According to CCSD(T)//ωB97X-D3(BJ), H atom loss from gaseous CF₃SH to form CF₃S (parent molecule: trifluoromethanethiol) (remark: not checked against measurements) has a bond dissociation energy at 0 K of 3.85 eV.
According to rev-vdW-DF2, the sublimation Mo2O2Cl8(s) → Mo2O2Cl8(g) (molecular crystal, space group P-1, 1 formula unit per primitive cell) (remark: this method missed its lab check on differences between like compounds; this functional's sublimation energies depend on the pseudopotentials) has a static sublimation energy (no vibrations) of 113.5 kJ/mol, a sublimation enthalpy at 298 K of 108.6 kJ/mol, an energy to separate the crystal into unrelaxed molecules of 113.9 kJ/mol and an energy change of a free molecule on relaxing from its shape in the crystal of -0.4 kJ/mol.
At the HSE06+rVV10 on r²SCAN+rVV10 geometries level, one Ta atom on a free-standing pristine PtS₂ monolayer with the octahedral 1T structure (remark: not checked against measurements) shows a barrier to pass through the sheet from where it lands of 3.13 eV.
Experiment gives GaSb (F-43m) a = 6.1 Å (zincblende, 298 K). According to PBEsol, zinc-blende GaSb (space group F-43m) has a lattice constant a of 6.127 Å.
At the ωB97M-V//ωB97X-D3(BJ) level, the dissociation of Ni(NH₃)⁺ into Ni and NH₃⁺ in the gas phase (remark: not checked against measurements) shows a dissociation energy at 0 K of 5.19 eV.
According to RPBE//rev-vdW-DF2, ring-closed CH₂CH₂CH₂CH₂CHCH adsorbed on the aluminum-terminated (100) face of RuAl (remark: the same calculation in rev-vdW-DF2 missed its lab check) has an adsorption energy (negative if bound) of 0.05 eV and a formation energy (against CH4(g) and H2(g)) of 6.08 eV.
According to PBEsol, monoclinic (P21/c) HfO2 with Al on 12.5% of the cation sites, Ce on 6.25% of the cation sites and compensating vacancies on 3.12% of the O sites (stress-free, one quasi-random Hf26Al4Ce2O62 cell) has a mean static permittivity (at fixed strain) of 19.3, a lowest principal static permittivity (at fixed strain) of 16.7, a middle principal static permittivity (at fixed strain) of 19.4 and a highest principal static permittivity (at fixed strain) of 22.0.
According to r2SCAN, an O atom (bonded to 2 Ga and 1 Zn; 2.69 Å from the defect) at an O vacancy holding one H (charge -1; as H on metal; the missing O was bonded to 2 In, 1 Ga and 1 Zn; nearest metals Ga at 2.1 Å, In at 2.1 Å, Zn at 2.4 Å, In at 2.5 Å and In at 3.6 Å) in amorphous In-Ga-Zn oxide (In:Ga:Zn = 3:2:1) (remark: such values missed their lab check; a learned potential made the glass; metals trap two of the electrons, and in HSE06 such forms are almost never as stable as charge +1; includes a lasting rearrangement of the glass) has a quadrupole coupling C_Q of ¹⁷O of 3.22 MHz and a field-gradient asymmetry η of 0.42.
According to rev-vdW-DF2, SiH4 adsorbed on Mo(110) precovered with 8.0 O per nm² (1.12 nm² cell) (remark: this method missed its lab check on clean surfaces; the layer rearranges into a higher form than its reference, and a lower one may exist; an adsorbed state may be short-lived; it may split as it lands) has an adsorption energy (negative if bound) of -1.96 eV and a change in adsorption energy from the clean surface (positive if weaker) of 0.49 eV.
According to r²SCAN+rVV10, 2,2,6,6-tetramethyl-3,5-heptanedione (enol) adsorbed on hydroxylated monoclinic HfO2(-111), with 2.3 terminal OH and 2.3 bridging OH per nm² (coverage 0.57 per nm², intact) (remark: not checked against measurements; at best metastable, as a reacted form is lower in r2SCAN+rVV10) has an adsorption energy (negative if bound) of -1.75 eV.
According to r²SCAN-D4//PBE0-D3(BJ), the gas-phase reaction W(NtBu)2H2 → W(NtBu)2H + H (remark: not checked against measurements) has a bond dissociation enthalpy at 298 K of 334.4 kJ/mol.
At the transition-state theory on optB88-vdW//r²SCAN+rVV10 level, the reaction AlMe2(OiPr) → AlMe(OiPr)* + Me* (AlMe2(OiPr) = isopropoxodimethylaluminium) at a full inhibitor layer of acetylacetone (enol) (bound by Hacac → C5H7O2* + ½ H2; 2.7 per nm²), less one molecule per cell, on Cu(111) (clean surface) (1.48 nm² cell, gas at 10 Pa) (remark: not checked against measurements; a lower path may exist; from a constrained structure, not a true saddle; the inhibitors move aside, over an unknown barrier; with estimated vibrations) shows a Arrhenius activation energy of the reaction from the adsorbed state (250 °C) of 1.12 eV, a log10 of the rate constant of the reaction from the adsorbed state in s⁻¹ (250 °C) of 2.3, a log10 of the reverse rate constant in s⁻¹ (250 °C) of 10.6 and a log10 of the forward rate per site in s⁻¹, ignoring the reverse reaction (250 °C) of 2.3.
At the PBE0-D3(BJ)//ωB97X-D3(BJ) level, H atom loss from gaseous BH₂F to form BHF (remark: not checked against measurements) shows a bond dissociation energy at 0 K of 4.27 eV.
According to HSE06+rVV10 on r²SCAN+rVV10 geometries, an isolated Ag atom on suspended defect-free single-layer 2H-WSe₂, strained 2% biaxially in tension (remark: the same calculation in r2SCAN+rVV10 missed its lab check) has a binding energy (at its deepest site, against the free atom, positive if bound) of 0.62 eV and an energy relative to the free atom (at the transition state for passing through) of 2.50 eV.
At the CCSD(T)//ωB97X-D3(BJ) level, the gas-phase ion-pair formation e⁻ + AlCl(OH)2 → AlCl(OH)⁺ + OH⁻ + e⁻ (remark: not checked against measurements) shows a thermochemical threshold energy at 0 K of 11.29 eV.
At the transition-state theory on optB88-vdW//r²SCAN+rVV10 level, Hf(NO3)4 adsorbed on bare (001) face of TiSi₂ in the C54 structure (Strukturbericht notation) (1.57 nm² cell, gas at 10 Pa) (remark: not checked against measurements; a lower, reacted state exists; a structure isn't fully relaxed; includes a rearrangement of the surface; its electronic state is in doubt; the slab has a lower form) shows a log10 of the equilibrium fractional coverage by the intact molecule, ignoring reactions (250 °C) of 0.0.
According to r²SCAN on r²SCAN+rVV10 geometries, a Si atom (bonded to O and 3 C) of intact adsorbed SiMe3(OMe) on bare Ir(111) slab (coverage 0.98 per nm²) has a Bader charge of Si (ground state) of 2.89 e, a Bader charge of Si (with the core hole, counting its charge) of 2.19 e and an adsorbate's gain of Bader electrons with the core hole (which overstates the charge transfer) of 0.33.
According to r2SCAN, a complex of aluminum substituting for gallium and silicon substituting for gallium (Al_Ga–Si_Ga) in InGaZnO₄ (space group No. 10) (Ga and Zn ordered in rows, charge +1, C1 but nearly Cs symmetry, atom: the defect's Si, with 4 O as neighbours) has an on-site force constant (stiffest axis, with all other atoms held) of 45.0 eV/Å², an on-site force constant (middle axis, with all other atoms held) of 41.6 eV/Å² and an on-site force constant (softest axis, with all other atoms held) of 30.7 eV/Å².
According to scalar-relativistic r²SCAN, an isolated pair of neutral B and Fe atoms (lowest electronic state found) has a highest occupied orbital energy (0.35 Å apart) of -3.00 eV, a highest occupied orbital energy (0.4 Å apart) of -2.98 eV, a highest occupied orbital energy (0.45 Å apart) of -2.99 eV, a highest occupied orbital energy (0.5 Å apart) of -3.02 eV, a highest occupied orbital energy (0.6 Å apart) of -3.13 eV and a highest occupied orbital energy (0.7 Å apart) of -3.35 eV.
According to rev-vdW-DF2, Ru(C₂H₅)(CO)(a) → Ru(CO)(a) + C₂H₅(a) on the ruthenium (0001) surface (remark: this method missed its lab check) has an activation barrier from the adsorbed reactant of 0.59 eV.
At the a collision-limit estimate on ωB97M-V//PBE0-D3(BJ) level, the gas-phase reaction Si(NH2)(OMe)3 → Si(OMe)3 + NH2 (remark: not checked against measurements) shows a log10 of an upper bound on the high-pressure rate constant in s⁻¹ (200 °C) of -35.7, a log10 of an upper bound on the high-pressure rate constant in s⁻¹ (300 °C) of -26.3 and a log10 of an upper bound on the high-pressure rate constant in s⁻¹ (400 °C) of -19.8.
According to r²SCAN+rVV10, the reaction NH2* + ethanedithiol → C2H5S2* + NH3 (ethanedithiol = 1,2-ethanedithiol) on a-Si₃N₄ with 4.3 NH₂/nm² and 4.3 NH/nm² (1.16 nm² cell) (remark: not checked against measurements; its edge-sharing tetrahedra may be unusually reactive; one patch of a glass that a learned potential made; the slab has a lower form) has a reaction energy (from the separated reactants to the separated products) of -0.20 eV.
At the HSE06 level, vacancy-mediated chlorine diffusion on the oxygen sublattice in cubic Sc₂O₃ (path: the lowest for long-range travel, charge +3) (remark: not checked against measurements) shows a migration barrier of 2.15 eV.
According to rev-vdW-DF2, Al(C₂H₅)₂(acac) adsorbed on Al/Ni-terminated NiAl(110) (acac: acetylacetonate) has a zero-point energy change on adsorption of -0.02 eV, a net Bader charge on the adsorbate of -1.40 e, a work function change on adsorption (one adsorbate per 1.64 nm²) of -0.38 eV and a highest harmonic wavenumber of the adsorbate of 3022 cm-1.
According to r²SCAN+rVV10, NiO(100), starting from the clean surface, with 5.8 O per nm² each exchanged for 2 Cl (1.38 nm² cell) (remark: a rebuilt layer, which a real surface needn't reach) has a mean Bader charge before the modification (surface Ni bonded to 1 Cl of the added atoms) of 1.24 e, a mean Bader charge after the modification (surface Ni bonded to 1 Cl of the added atoms) of 1.23 e, a mean length of the intact back bonds to O before the modification (surface Ni bonded to 1 Cl of the added atoms) of 2.071 Å and a mean length of the intact back bonds to O after the modification (surface Ni bonded to 1 Cl of the added atoms) of 2.057 Å.
According to r2SCAN, vacant O site near the boundary between Al₂O₃ and GaN(0001) (0.8 Å into the amorphous Al2O3 from interface 1, the Ga face, (0001), of GaN against Al2O3, total charge +1, reaction: H in the O vacancy → the vacancy + H on a nearby anion) (remark: one path at one site in one model; not checked against measurements) has a forward barrier of 2.48 eV.
According to PBEsol ΔSCF on r²SCAN+rVV10 geometries, an N atom (in C3H9NSi; bonded to 2 C and Si; accepting an H bond from O) of the adsorbed product of the step O-SiMe2(NMe2)* + H → O-SiMe(NMe2)* + CH4 (earlier: SiMe2(NMe2)2 binds at O-H and loses NMe2 as HNMe2) on α-cristobalite SiO2(101) with 4.9 single silanols per nm² (coverage 0.61 per nm²) (remark: not checked against measurements; the product may have lower forms) has a core-level N 1s binding-energy shift (relative to N bonded to 2 C and Si in gaseous SiMe2(NMe2)2) of 0.92 eV.
According to r2SCAN, a vacancy of Si in diamond cubic Si (space group Fd-3m) (in its lowest form at each charge) (remark: the spin is unsure) has a transition level above valence band (0/-1) of 0.57 eV, a pressure coefficient of the transition level's height above the valence band (0/-1) of -1 meV/GPa and a pressure coefficient of the transition level's depth below the conduction band (0/-1) of -16 meV/GPa.
At the scalar-relativistic ωB97M-V level, an isolated neutral Si–Tl atom pair (lowest electronic state found, relative to the separate atoms) (remark: not checked against measurements; lacks spin-orbit coupling, which matters here) shows an interaction energy (1.6 Å apart) of 10.00 eV, an interaction energy (1.8 Å apart) of 3.471 eV, an interaction energy (2 Å apart) of 0.543 eV, an interaction energy (2.2 Å apart) of -1.100 eV and an interaction energy (2.4 Å apart) of -1.788 eV.
According to CCSD(T)//ωB97X-D3(BJ), gas-phase negative ion formation via e⁻ + BF₂I → BF₂ + I⁻ (remark: not checked against measurements) has a thermochemical threshold energy at 0 K of 0.54 eV.
At the RPBE on r²SCAN geometries level, rhodium interstitial in amorphous W₂N (relaxed from the largest voids, mean over sites) (remark: not checked against measurements; a learned potential made the glass; the glass settled further at some sites) shows a solution energy (against bulk Rh) of -0.06 eV.
At the HISS level, vacant O site in amorphous Ga–Zn oxide (Ga:Zn = 2:1) (168-atom sample no. 7) (remark: a learned potential made the glass; not checked against measurements; the highest saddle's energy is only estimated; corrected for the glass's own relaxation) shows a long-range migration barrier from the deepest site (charge +2) of 2.20 eV.